First-principles data

compound, space group, case, theory, result
Cs2GeCl5I, "I4mm, No. 107", -, r²SCAN+D3(BJ), lowest optical phonon at the zone centre (negative if imaginary) 43.66 cm⁻¹; mean electronic relative permittivity 3.183; long-wavelength refractive index (mean over directions) 1.784
1T-PdSe2, P-3m1, "+2% uniaxial strain along [0001], other dimensions held", hybrid DFT (HSE06), lowest optical phonon at the zone centre (negative if imaginary) 151.2 cm⁻¹